First-principles data

Formula  Space group  Method  Result
monoclinic F$_{4}$Ti  P2$_{1}$/c  r2SCAN+rVV10  intralayer electron effective mass 3.3 m_0; n-type DOS effective mass 8.6 m_0; N$_{C}$ (300 K) 6.3e+20 cm⁻³; energy separation to the next conduction band 0.01 eV; hole mass 12 m_0; in-plane hole effective mass 11 m_0
tetragonal Al$_{4}$Co$_{3}$Pt  P4/mmm  r²SCAN  ħω_p 4.38 eV; square root of the mean-square Fermi velocity 6.19 ×10⁵ m/s; interconnect figure of merit ρλ 16.9 ×10⁻¹⁶ Ω m²; smallest principal plasma frequency 4.35 eV; highest plasma frequency ω$_{p}$ in any direction 4.43 eV; ρ$_{0λ}$ along the best axis 16.6 ×10⁻¹⁶ Ω m²
RhSn  P63/mmc  r²SCAN  worst-axis ρ$_{0λ}$ 23.6 ×10⁻¹⁶ Ω m²
orthorhombic F$_{8}$Li$_{3}$Ti  Cmcm  r2SCAN shifted to the HSE06 gap  refractive index n$_{a}$ at 589 nm 1.48; RI at 589 nm (along b) 1.67; real part of the refractive index for E ∥ c at 589 nm 1.49
monoclinic GeRb$_{2}$Te$_{4}$U  P2/m  r2SCAN+rVV10  electric field gradient V$_{zz}$ at Ge 2.29 ×10²¹ V/m²; electric field gradient asymmetry η at the germanium nucleus 0.58; Ge quadrupolar coupling constant C$_{Q}$ (absolute value) 10.9 MHz; highest NQR transition frequency for Ge 1.76 MHz
LiCu3Br4  I-42m  r²SCAN  n-type DOS effective mass 0.27 m_0; N$_{C}$ (300 K) 3.5e+18 cm⁻³; energy separation to the next conduction band 1.93 eV; hole mass 1.8 m_0; effective hole mass for density of states calculations 4.0 m_0; effective density of states at the valence band edge at room temperature 2e+20 cm⁻³
C9H10EuN3O9  P-1  r2SCAN+rVV10  11 component of the elastic stiffness tensor in Voigt notation 48.7 GPa; 12 component of the elastic stiffness tensor in Voigt notation 25.3 GPa; 13 component of the elastic stiffness tensor in Voigt notation 25.9 GPa; 22 component of the elastic stiffness tensor in Voigt notation 30.9 GPa; 23 component of the elastic stiffness tensor in Voigt notation 20.7 GPa; 33 component of the elastic stiffness tensor in Voigt notation 43.5 GPa
monoclinic Bi$_{2}$La$_{4}$SbTe  P2/m  r2SCAN+rVV10  electronic density of states N(E$_{F}$) with SO coupling 0.31 per eV per atom
orthorhombic Au$_{3}$Ge$_{2}$  Cmcm  r²SCAN  NN Au–Ge separation 2.62 Å
triclinic C$_{14}$H$_{18}$Cl$_{2}$N$_{2}$O$_{2}$  P-1  r2SCAN+rVV10  modulus of rigidity (G) 8.2 GPa; Young's modulus of elasticity 21.2 GPa; ν 0.29; mass density 1.52 g/cm3; bulk modulus under hydrostatic loading 14.3 GPa; A^U 4.6
CaCuSi2  P21/m  r²SCAN  11 component of the elastic stiffness tensor in Voigt notation 127 GPa; 12 component of the elastic stiffness tensor in Voigt notation 44.1 GPa; 13 component of the elastic stiffness tensor in Voigt notation 40.5 GPa; 22 component of the elastic stiffness tensor in Voigt notation 189 GPa; 23 component of the elastic stiffness tensor in Voigt notation 59.8 GPa; 33 component of the elastic stiffness tensor in Voigt notation 180 GPa
monoclinic Br$_{2}$CuFK  P2$_{1}$/m  r2SCAN+U+rVV10  E$_{f}$ -1.5 eV/atom